{"formula": "Ti-Pd compound TiPd₇", "sg": "Fm-3m", "xc": "EAM (force field)", "lowest zone-centre optic mode frequency (negative when imaginary) [cm⁻¹]": 75.93}